Calculated properties

HSE06 on r²SCAN+rVV10 geometries run on perovskite BaTiO3 with 1 La for Ba and 1 Sc for Ti in 8 formula units, one quasi-random cell, stress-free, space group R3m (remark: not checked against measurements) finished: calculated band gap = 3.87 eV
r²SCAN run on amorphous form of InGaZnO4, In atom (bonded to 6 O; 3.83 Å from the defect) at an O vacancy with one H 2.3 Å away (charge +1; as H on metal; the missing O was bonded to 1 In, 1 Ga and 2 Zn; the metals nearest to the vacant site are Ga at 2.0 Å, Zn at 2.2 Å, Zn at 2.4 Å, In at 3.0 Å and Ga at 3.1 Å) (remark: such values missed their lab check, which had only other elements; a learned potential made the glass) finished: C_Q(¹¹⁵In) = 163 MHz, EFG tensor asymmetry = 0.86
DD-PBE0 on HSE06 geometries run on ordered Hf0.5Zr0.5O2 (Pc, No. 7), titanium-hydrogen pair (Ti_{Hf}–H_{i}), polar orthorhombic phase, Hf and Zr in alternate (001) planes, charge 0, spin 1/2, about C1 symmetry, nucleus: Zr with 7 O at 2.04 to 2.26 Å, 3.33 Å from the atom with the most spin finished: Voronoi spin population of the atom = 0.003 electrons
RPBE//rev-vdW-DF2 run on decomposition of surface-bound MoO2Br2 to surface-bound MoOBr2 and O on Mo(321) with 7.2 coadsorbed CH3 per nm², surface cell area 1.11 nm² (remark: the barrier may be too high, as the path starts above the reactants' lowest state; the layer rearranges into a higher form than its reference, and a lower one may exist; the search may have missed a lower arrangement of the layer) finished: E_TS relative to the gas-phase reactant = 0.36 eV, TS energy shift, covered minus clean surface, gas-referenced = 4.55 eV
optB86b-vdW on r²SCAN geometries run on ZrSi2 (Cmcm, No. 63), aluminum-for-silicon substitution, lowest-energy inequivalent site, rich limits bounded by the elemental phases or spontaneous vacancy formation, competing compounds not considered (remark: not checked against measurements) finished: heat of solution of bulk aluminum at the Zr-rich limit = -1.06 eV, heat of solution of bulk aluminum at the Si-rich limit = -0.06 eV
r²SCAN+rVV10 run on aminated monoclinic HfO2(001) with surface densities of 3.8 bridging NH2/nm² and 3.8 bridging OH/nm², band of the antisymmetric N-H stretch of weakly hydrogen-bonded NH2 bonded to two Hf (one mode per cell) at the reacting site after the step N-H* + MoO2Cl2 → N-MoO2Cl* + HCl, cell area 1.1 nm² (remark: such values missed their lab check in r2SCAN+rVV10; the product may have lower forms) finished: harmonic vibrational wavenumber ν̃ = 3522 1/cm, harmonic freq. (deuterated, H → D) = 2589 1/cm
r²SCAN run on amorphous gallium-zinc oxide (1:1 Ga:Zn), Ga atom (bonded to 4 O; 3.97 Å from the defect) at interstitial H (charge -1; as a hydroxyl; nearest metals Zn at 2.2 Å, Ga at 2.5 Å, Zn at 2.5 Å, Zn at 2.7 Å and Ga at 3.0 Å) (remark: not checked against measurements; a learned potential made the glass; metals trap two of the electrons; without the cell's charged background, about 0.2 eV higher per unit of positive charge; with the core hole its sign may differ) finished: ΔE_B(Ga 1s, initial state) with respect to the pristine-film Ga average = -0.34 eV, initial-state gallium 1s core-electron binding energy minus that of the same atom without the defect = -0.08 eV
detailed balance with unit sticking on optB88-vdW//rev-vdW-DF2 run on CH2C(OH)CHCO/Rh(100) (remark: the same calculation in rev-vdW-DF2 missed its lab check on binding energies) finished: log10 k_des (s⁻¹) at 200 °C = -15.6, log10 k_des (s⁻¹) at 300 °C = -9.4, log10 k_des (s⁻¹) at 400 °C = -5.1
rev-vdW-DF2 run on WBr5* → WBr4* + Br* on H-precovered, Si-terminated tetragonal WSi2(112) (7.2 H/nm²), surface cell area 1.24 nm² (remark: this method missed its lab check on clean surfaces' barriers; the layer rearranges into a higher form than its reference, and a lower one may exist; any barrier to entering the layer is left out; the top lies below the separated reactants or products) finished: E_TS relative to the gas-phase reactant = -1.89 eV
ωB97M-V/SMD//B3LYP-D4 run on H3O⁺-mediated Si–O bond hydrolysis in Si(CH3)3–OH (low-k SiCOH cluster model) in aqueous solution, 3 additional explicit water molecules, 1 M etchant, direct pathway without adduct formation (remark: this method missed its lab check; the change with temperature is unreliable; a lower path may exist; probably too high, as the hydronium must stay beside the bond) finished: Δ‡G at 80 °C (greatest increase from the reactants or any preceding local minimum) = 74.7 kJ/mol, per-bond log10 TST rate (rate in s⁻¹) for 1 M etchant at T = 80 °C = 1.8, Δ‡G at 160 °C (greatest increase from the reactants or any preceding local minimum) = 86.0 kJ/mol, per-bond log10 TST rate (rate in s⁻¹) for 1 M etchant at T = 160 °C = 2.6
binary-encounter-Bethe (BEB) theory on G0W0 levels//ωB97X-D3(BJ) run on gaseous Zn(OMe)2, name: dimethoxozinc (remark: not checked against measurements) finished: peak position of the electron-impact ionization cross section = 90 eV
rev-vdW-DF2 run on CH3CH(CH3)OH* → CH3CH(CH3)O* + H* step on an Ru(0001) slab with 1.9 chd per nm² already adsorbed, 1.59 nm² cell, chd: 1,3-cyclohexadiene finished: d(O–H) at the transition state for the bond being cleaved = 1.42 Å, absolute value of the transition-state imaginary frequency, frozen slab = 952 1/cm, total net Bader charge of the adsorbed species in the TS geometry = -0.41 e, zero-point energy correction to the forward activation energy = -0.23 eV
r²SCAN+rVV10 run on amorphous Ta2O5 with a surface OH density of 4.7 nm⁻², N atom (in C6H16HfN2; bonded to 2 C and Hf; one of 2 alike) of the adsorbed product of the step O-H* + O-Hf(NEtMe)3* → (O)2Hf(NEtMe)2* + HNEtMe (earlier: Hf(NEtMe)4 binds at O-H and loses NEtMe as HNEtMe), adsorption density 0.79 nm⁻² (remark: one small patch, and a learned potential made the glass; the surface is metastable, as it has a lower form; the product may have lower forms) finished: distance from N to its nearest bonded C neighbour = 1.45 Å, largest bonded N–C distance = 1.46 Å, N–Hf bond length = 2.02 Å, height relative to the topmost heavy atom of the surface before adsorption = 1.5 Å
transition-state theory with Eckart tunneling on CCSD(T)//ωB97X-D3(BJ) run on the gas-phase ligand exchange GaH(CH3)2 + AlH3 → GaH2(CH3) + AlH2(CH3) (remark: not checked against measurements; in ωB97M-V at 300 °C it's limited by collisions, so only an upper bound; overstated, as the saddle lies below the reactants; its basis overbinds saddles with such heavy atoms, so the barrier is probably too low) finished: log10 k_HPL at 100 °C (k in cm³/molecule/s) = -9.3, log10 k_HPL at 200 °C (k in cm³/molecule/s) = -9.3, log10 k_HPL at 300 °C (k in cm³/molecule/s) = -9.5, log10 k_HPL at 400 °C (k in cm³/molecule/s) = -9.8
RPBE//r²SCAN+rVV10 run on CuCl surface with (110) orientation, ligand transfer Cl* + Hacnac → acnac* + HCl (acnac = 4-iminopent-2-en-2-olate), which hands acnac to a top Cu atom (originally bonded to 3 Cl), 1.60 nm² surface cell (remark: not checked against measurements; the product has a lower form; the whole slab distorted, so it may not be the real surface) finished: energy change of reaction, separated reactants to products after desorption = 1.73 eV
ωB97M-V//ωB97X-D3(BJ) run on the gas-phase dissociative electron attachment e⁻ + Cu(acac)(C2Me2) → Cu(C2Me2) + acac⁻, C2Me2: 2-butyne, acac: acetylacetonato (remark: not checked against measurements) finished: 0 K thermochemical threshold energy = 1.82 eV
HSE run on amorphous InGaZnO4 capped with amorphous SiO2 (model no. 2), O atom (bonded to 1 Ga at 1.82 Å, 1 Zn at 1.98 Å and 1 In at 2.05 Å; 2.1 Å from the defect's centre; 1.8 Å into the amorphous InGaZnO4 from the interface) at a Ga vacancy with added H (charge -2; 1.1 Å into the amorphous InGaZnO4 from the interface) in a stack (remark: one small model of the interface; includes a wider rearrangement of the stack; atoms move off their sites) finished: q_IAO(O) in the ground state = -0.97 e
r²SCAN + T-matrix and Boltzmann transport run on 3C-SiC (F-43m), Pb on C's site, charge +3, 3 unpaired electrons, no free-carrier scattering, 1e20 defects/cm³ (remark: this method missed its lab check on dopants that give free carriers; leaves out scattering by the defect's spin or reorientation) finished: lattice thermal conductivity at 300 K with defect scattering from the mass difference only = 162 W/m-K
r²SCAN on HSE06 geometries run on alpha-Al2O3 (R-3c, No. 167), zirconium-hydrogen pair (Zr_{Al}–H_{i}), charge -2, spin 1, about C3 symmetry, nucleus: Zr with 1 H at 1.78 Å and 6 O at 2.15 to 2.26 Å, part of the defect and with the most spin (remark: not checked against measurements) finished: ⁹¹Zr quadrupole coupling constant C_Q = 7.14 MHz
r²SCAN run on Rh atom inserted into amorphous SrTiO3, E_F = E_g/2 above the VBM (remark: not checked against measurements; a learned potential made the glass) finished: q of the most stable charge state = 1 e
r²SCAN run on TiSi2 (Cmcm, No. 63), tungsten-for-titanium substitution, chemical potentials bounded by the elemental phases or spontaneous vacancy formation, competing compounds not considered (remark: not checked against measurements) finished: heat of solution of bulk tungsten at the Ti-rich limit = 1.66 eV, heat of solution of bulk tungsten at the Si-rich limit = 0.25 eV
r²SCAN+rVV10 run on non-polar orthorhombic (Pbcn) HfO2 with Nd on 6.25% of the cation sites and compensating vacancies on 1.56% of the O sites, clamped to the polar phase's (001) plane at -2% biaxial strain, in its own lowest orientation, one quasi-random Hf30Nd2O63 cell (remark: not checked against measurements) finished: shortest axis of the pseudocubic unit cell = 4.940 Å, b_pc (a_pc ≤ b_pc ≤ c_pc) = 5.153 Å, longest cell edge in the pseudocubic setting = 5.680 Å
r²SCAN on r²SCAN+rVV10 geometries run on SiOₓ (amorphous, x = 1.75, cell formula Si40O70), reaction Si-O + H2 → Si-H + H-O of one molecule with one Si-O bond, for one 1.65 Å bond between the attacked Si (bound to 2 O, 2 Si) and the leaving O (bound to 2 Si, bond angle 146°), selected for a low-energy transition state (remark: not checked against measurements; the glass is a bond-switching model) finished: energy of the molecular precursor state relative to the gas-phase molecule plus the empty glass = -0.01 eV
r²SCAN+rVV10 run on a free-standing (010) film of 6 cation layers cut from antipolar orthorhombic (Pbca) ZrO2, indexed on a 10.1 × 5.3 × 5.1 Å cell, with 2 HF taken up on each face per 51 Å² cell (remark: not checked against measurements) finished: ECoN in cation layer 1 from the surface (mean of both sides) = 6.1, ECoN in cation layer 2 from the surface (mean of both sides) = 6.8, ECoN in cation layer 3 from the surface (mean of both sides) = 6.8